Computed values

- ZrTiPd (space group P4/nmm), +0.8% biaxial strain in the (001) plane: r2SCAN calculated band gap 0.00 eV
- K4SnGeSe2Te2 (space group Pm): r2SCAN mean electronic relative permittivity 5.889, long-wavelength refractive index (mean over directions) 2.427
- tetragonal AgBa2Sr2 (space group P4/mmm, #123): r2SCAN resistivity from phonons at 300 K (in the basal plane) 46.45 μΩ cm, resistivity from phonons at 300 K (along c) 49.04 μΩ cm, electron-phonon coupling constant λ 0.227, electrons' mean free path at 300 K 7.728 nm
- orthorhombic Rh5Ti (space group Cmmm, #65), uniaxially strained by +2% along [001]: r²SCAN+SOC calculated band gap 0.00 eV
- orthorhombic Au2CuNi (space group Pmmm, #47): r²SCAN+rVV10 volume 14.0 Å³ per atom
- Y2ZnIn (space group P4/mmm): HSE06 volume 24.7 Å³ per atom
- tetragonal La2Mg2Pd (space group I4/mmm, #139), +3% isotropic strain within the (001) plane: HSEsol volume 27.2 Å³ per atom
- rhombohedral RbSeTeY (space group R3m, #160): LDA calculated smallest direct gap 2.010 eV
- rhombohedral Al3N4Sc (space group R3m, #160), (0001) plane strained biaxially by +1.5%, remaining dimensions unchanged: HSE06 calculated smallest direct gap 4.453 eV
- monoclinic HgMoO4 (space group C2/c, #15), uniaxially strained by +0.8% along [100]: r2SCAN (remark: without LO-TO splitting) top optical phonon 929 cm⁻¹
- Ti4N5 (space group I4/m): MACE-MPA-0 (machine-learned potential) lowest optical phonon at the zone centre (negative if imaginary) 116.2 cm⁻¹
- orthorhombic HgSe2Zn (space group Cmmm, #65): r²SCANh calculated band gap 1.00 eV
- rhombohedral AlAsInP (space group R3m, #160), +2% isotropic strain within the (0001) plane: HSE06 calculated band gap 1.80 eV
- tetragonal CaIn2La4N2Sr (space group I4/mmm, #139): v2-sregTM density of states within about 0.4 eV of the Fermi level 0.553 states/eV per atom
- C11b Cr2Al (space group I4/mmm), +1.6% biaxial strain in the (110) plane: HISS volume 12.4 Å³ per atom
- orthorhombic AsLa4P3Zn4 (space group Imm2, #44): PBEsol bulk modulus 88 GPa
- tetragonal Al4BiNP2 (space group P-4m2, #115): PET-MAD-S 1.6 (machine-learned potential) volume 19.7 Å³ per atom
- orthorhombic GeSn (space group Imm2, #44): SevenNet-l3i5 (machine-learned potential) lowest optical phonon at the zone centre (negative if imaginary) 44.94 cm⁻¹
- orthorhombic IrMgZn (space group Imma, #74): PBEsol longitudinal speed of sound in a polycrystal 4.787 km/s, transverse speed of sound in a polycrystal 2.567 km/s, elastic Debye temperature 342.1 K
- rhombohedral AsCs3Ga3H3Sb2 (space group R3, #146): PBE0-1/3 bulk modulus 30 GPa
- tetragonal Ge2HfN4 (space group I-42d, #122): PBEsol mean electronic relative permittivity 7.320, long-wavelength refractive index (mean over directions) 2.706
- tetragonal BeHg3S4 (space group I-42m, #121): r2SCAN mean electron mass 0.11 electron masses
- monoclinic Na2RbS3SbSe (space group Cm, #8), lattice fixed to that of CsNa2SbSeS3: DD-PBE0 calculated band gap 4.05 eV
- tetragonal H4Li2Mg (space group I4/mmm, #139): PBEsol density 0.975 g/cm³, mean distance to the nearest neighbour 1.820 Å, lattice constant a 3.671 Å, lattice constant c 10.67 Å, mean distance from the Li site to its 9 nearest neighbours 2.449 Å
- tetragonal AuRbS2 (space group P4/mbm, #127): PBEsol static permittivity 9.1
- SbPTeSe2 (space group Cm): r²SCAN+D3(BJ) volume 27.5 Å³ per atom
- SiGe3 (space group R3m): r²SCAN50 calculated band gap 2.88 eV
- trigonal PtSSe3Sn (space group P3m1, #156): r2SCAN calculated band gap 0.33 eV
- CoAlCu (space group I4mm): MACE-MPA-0 (machine-learned potential) shear modulus (Hill average) 64.15 GPa, Young's modulus (Hill average) 168.6 GPa, Poisson's ratio (Hill average) 0.314, longitudinal speed of sound in a polycrystal 5.812 km/s, transverse speed of sound in a polycrystal 3.027 km/s, elastic Debye temperature 442.8 K
- cubic Al7Zr (space group Fm-3m, #225): PET-MAD-S 1.6 (machine-learned potential) lowest optical phonon at the zone centre (negative if imaginary) 112.8 cm⁻¹
- tetragonal AlCo2Ga2Ir (space group I4mm, #107): PBEsol energy of mixing from IrCo2Al3 and IrCo2Ga3 in the P4/mmm structure 4.864 meV/atom, Poisson's ratio (Hill average) 0.300, longitudinal speed of sound in a polycrystal 5.631 km/s, transverse speed of sound in a polycrystal 3.012 km/s, elastic Debye temperature 435.4 K
- tetragonal CaGa2PdZn (space group I-4m2, #119): LDA density of states within about 0.2 eV of the Fermi level 0.448 states/eV per atom